Computed values

crystal  symmetry  system  method  remark  result
OH-terminated α-cristobalite SiO2(101) with 4.9 single Si-OH groups per nm²  -  band of the C-C stretch of CH bonded to two C and Ru (mixed with the bend of CH bonded to two C and Ru; the lower in wavenumber of 2 such; 2 modes per cell) at the reacting site after the step O-H* + Ru(EtCp)(dmpd) → O-Ru(EtCp)* + Hdmpd (dmpd = 2,4-dimethylpentadienyl), 1.6 nm² supercell  DFT-PBEsol  not checked against measurements; the product may have lower forms; rough, from few k-points  IR intensity per cell summed over both in-plane directions 9.5 km/mol
orthorhombic zirconium monosilicide  Cmcm, orthorhombic  Si_Zr-V_Zr pair  DFT-PBEsol  the same calculation in r2SCAN missed its lab check on diffusion in compounds  effective formation energy at 300 °C and exact stoichiometry 5.22 eV
cubic nickel monoaluminide  Pm-3m, cubic  H atoms dispersed at random in the lattice interstices, defect-to-lattice-site ratio 11.8:100  r2SCAN on PBEsol geometries  -  rough proportion of the projected density of states (PDOS) at the Fermi energy due to nickel 90 %; rough proportion of the projected density of states (PDOS) at the Fermi energy due to aluminum 9 %; rough proportion of the projected density of states (PDOS) at the Fermi energy due to hydrogen 0.0 %
cyclo[C(CC)CHCH(O)CHCH]* on Ru(10-11)  -  -  rev-vdW-DF2  this method missed its lab check  reaction energy to form it from the gases CH4, H2O and H2 6.46 eV
4H-silicon carbide  -  arsenic hopping between interstitial positions, path: the lowest for long-range travel within one plane, charge +1  DFT-PBEsol  a change of spin could lower the barrier; not checked against measurements  diffusion energy barrier 2.47 eV
dissociative electron attachment to gas-phase CH2FCH2F yielding CH2F⁻ + CH2F  -  parent molecule: 1,2-difluoroethane  B2GP-PLYP-D3(BJ)//ωB97X-D3(BJ)  not checked against measurements  0 K thermochemical limit for the reaction 3.73 eV
NiSi  Pnma  free-standing 1.17 nm thick (010) film, 7 atomic layers, 300 K, current along [100]  PBEsol on rescaled r2SCAN geometries  not checked against measurements  conductance per unit width in the ballistic limit (Fermi energy shifted by -0.2 eV) 9.43 G₀/nm; conductance per unit width in the ballistic limit (Fermi energy shifted by -0.1 eV) 9.31 G₀/nm; conductance per unit width in the ballistic limit (Fermi energy shifted by +0.1 eV) 9.41 G₀/nm; conductance per unit width in the ballistic limit (Fermi energy shifted by +0.2 eV) 9.13 G₀/nm
am-InGaZnO4 with a surface OH concentration of 6.9 per nm²  -  surface Ga atom (bonded to 4 O; 4.6 Å below the adsorbate-free surface's top heavy atom) beside the adsorbed product of the step O-H* + O-Mg(C5H5)* → (O)2Mg* + CpH (earlier: MgCp2 binds at O-H and loses Cp as CpH), coverage 0.86 × 10¹⁴ cm⁻²  HSE06 ΔSCF on r2SCAN+rVV10 geometries  its lab check passed, but had no case like this; one small patch, and a learned potential made the glass; the surface is metastable, as it has a lower form; its calibration, in a metal, may not carry over; the product may have lower forms  binding energy E_b of the gallium 2p3/2 level with respect to the vacuum level of the surface without adsorbates (calibrated to one measured line) 1121.94 eV
amorphous WO3 with 4.1 OH per nm² (a model of tungsten's native oxide)  -  reaction O-H* + hexyne → O-(hexyne·H)* (hexyne = 3-hexyne), 1.46 nm² cell  HSE06-D3(BJ)//r2SCAN+rVV10  not checked against measurements; one patch of a glass that a learned potential made  ΔE_r for forming the adsorbed products from the non-interacting reactants, with the surface annealed -1.91 eV
gas-phase dissociation Zn(nBu) → Zn + nBu  -  -  PBE0-D3(BJ)//ωB97X-D3(BJ)  not checked against measurements  0 K bond dissociation energy 0.49 eV
[Hf(H3SiO4)(OH)5]2- in aqueous media  -  octahedral, singlet, ligand bound by 1 O, protonated at O ×3; ligand, in any protonation state: silicate  B3LYP-D4/C-PCM with 12 explicit outer waters  -  avg. d(Hf–O_ligand) 2.125 angstrom; mean Hf–OH bond distance 2.118 angstrom; number of hydrogen bonds donated to outer-sphere water molecules 5; no. of H-bonds accepted from outer H₂O 10
Cu2O(100) with 5.6 bridging OH per nm² (a model of copper's native oxide)  -  bis(2,4-dimethylpentadienyl)ruthenium adsorbed, 1.43 nm² cell, gas at 10 Pa  transition-state theory on HSE06-D3(BJ)//r2SCAN+rVV10  not checked against measurements  common logarithm of the fraction of sites occupied by the intact molecule at equilibrium at 250 °C, disregarding reactions -4.1
the gas-phase reaction GeCpCl3 → GeCpCl2 + Cl  -  -  a collision-limit estimate on ωB97M(2)//PBE0-D3(BJ)  not checked against measurements  log10 of an upper bound on the high-pressure rate constant in s⁻¹ at 200 °C -25.3; log10 of an upper bound on the high-pressure rate constant in s⁻¹ at 300 °C -17.9; log10 of an upper bound on the high-pressure rate constant in s⁻¹ at 400 °C -12.6
iPrOH adsorbed on Ge(100)-(2×1), with one Cl on each dimer atom  -  molecularly adsorbed at 0.78 per nm²  r2SCAN+rVV10  -  net Bader charge of the adsorbate -0.01 e; vacuum energy level shift on adsorption -0.47 eV
baddeleyite (zirconia)  -  osmium substituting for zirconium, spin state with total moment 1 μB for defect charge -3 and 0 μB for defect charge -4, metastable form of the defect at charge -3  DFT (r2SCAN)  one charge is never the lowest (negative U); such barriers missed their lab check, and real ones can be far lower  ΔE_b for electron capture, q = -3 (classical, from potential energy curves along the configuration coordinate) 0.00 eV; nonradiative electron capture barrier in the Marcus approximation, charge state -3 before capture 0.00 eV
Σ21 (111) twist grain boundary in fcc Ir  -  -  DFT-PBEsol  the same calculation in r2SCAN missed its lab check  grain-boundary energy, γ_GB 0.950 J/m2
the gas-phase oxidative addition Ir(acac)(CO)2 + N2H4 → Ir(acac)(NH2)2(CO)2  -  acac: acetylacetonate  ωB97X-D3(BJ)  spin-contaminated  entropy of activation at 298 K and 1 bar (singlet pathway, from separated reactants) -160.3 J/(mol K); vibrational zero-point component of Δ‡H on the singlet PES referenced to the separated reactants -6.3 kJ/mol
adsorbate-free Si(100) with buckled Si-Si dimers in a p(2×2) arrangement  -  C atom (bonded to 3 H and C) of intact adsorbed BuSH, coverage 0.85 × 10¹⁴ cm⁻²  PBEsol ΔSCF on r2SCAN+rVV10 geometries  its lab check passed, but had no case like this  binding energy E_b of the carbon 1s level with respect to the vacuum level of the surface without adsorbates (calibrated to one measured line) 289.69 eV
Sb-doped tetragonal (P42/nmc) HfO2 with Sb on 18.8% of cation sites and compensating vacancies on 4.69% of O sites  -  unstressed, disorder represented by a single Hf26Sb6O61 quasirandom cell  DFT (LDA)  the same calculation in r2SCAN+rVV10 missed its lab check; the tetragonal cell is distorted, and is tetragonal only on average  ⟨ε^S⟩, static relative permittivity 29.5; minimum principal value of the static relative permittivity tensor at fixed strain 24.1; median principal value of the static relative permittivity tensor, constant strain 31.4; largest principal low-frequency dielectric constant, clamped (fixed strain) 32.8
SiCl4 on the hydroxylated (-111) facet of monoclinic-phase HfO2 bearing both terminal (2.3 nm⁻²) and bridging (2.3 nm⁻²) OH  -  coverage 0.76 per nm², reacted: split into SiCl3 (on Hf and O) and Cl (on Hf), 1 Si-Cl bond opened  r2SCAN+rVV10  not checked against measurements; other products may be lower  energy change on reactive adsorption of the gas-phase molecule (negative if exothermic) -2.70 eV
surface reaction Nb(CH3)2Cl2_ads → Nb(CH3)Cl2_ads + CH3_ads on NbSi2(10-12), Si termination  -  -  rev-vdW-DF2  this method puts whole depositions too far uphill; the surface itself rearranges  surface reaction energy ΔE, each adsorbate in its own cell -1.06 eV
amorphous Al2O3 with 7.2 OH per nm²  -  reaction [C6H5S]* + MoCl5 → Cl* + [C6H5S]MoCl4 at a full inhibitor layer of benzenethiol (bound by PhSH + OH* → C6H5S* + H2O; 2.7 per nm²), less one molecule per cell,, 1.11 nm² cell  r2SCAN+rVV10  not checked against measurements; one patch of a glass that a learned potential made; the slab has a lower form  energy of the adsorbed products relative to the separated reactants -1.59 eV; ΔE_r for non-interacting reactants going to non-interacting products -0.73 eV
the reaction TiF4* + SiI3* → TiF3* + SiFI3* on Si-terminated C54-TiSi2(111)  -  -  rev-vdW-DF2  this method puts whole depositions too far uphill  surface reaction energy ΔE, each adsorbate in its own cell 0.55 eV
layered hexagonal (held flat) Al0.75Sc0.25N with Ga on 16.7% of the cation sites  -  clamped to the wurtzite phase's (0001) plane at +3% biaxial strain, one quasi-random Al28Sc12Ga8N48 cell  HSE06 on r2SCAN+rVV10 geometries  not checked against measurements  VBM relative to the wurtzite film's VBM (anion-aligned) 0.91 eV; conduction-band minimum (CBM) position vs. that of the WZ film, with energies lined up at the anions -0.25 eV